{"formula": "ferroelectric LiNbO3", "sg": "R3c", "case": "Ru substituting for Nb, 1 in 8", "xc": "PBEsol", "computed ε(lowest unoccupied) − ε(highest occupied) [eV]": 0.690}
{"formula": "NaCl-type SnSe", "case": "Co_{Sn}, 12.5% Co doping", "xc": "HSE06", "remark": "doubtful: the moment doesn't fit the electron count, so bands are partly filled on this k-mesh", "computed ε(lowest unoccupied) − ε(highest occupied) [eV]": 0.000, "total spin moment m_s of the cell [Bohr magnetons]": 2.251, "maximum local spin moment [Bohr magnetons]": 1.947}
{"formula": "YAgPd₆O₈", "sg": "Pm3̄, cubic", "case": "neutral Pdᵢ, supercell size: 32 atoms", "xc": "r2SCAN", "computed ε(lowest unoccupied) − ε(highest occupied) [eV]": 0.000}
{"formula": "Fe₃GaSn₂", "sg": "P6/mmm, hexagonal", "case": "neutral V_{Fe}, supercell size: 36 atoms", "xc": "r2SCAN", "computed ε(lowest unoccupied) − ε(highest occupied) [eV]": 0.000}